| Formula | Space group | System | Functional | Remark | Surface formation energy [J m-2] |
|---|---|---|---|---|---|
| Pd8Mg | I4/mmm | (100) surface plane, d_slab = 16.5 Å | r2SCAN+SOC | doubtful: it includes the strain energy of another functional's geometry | 1.82 |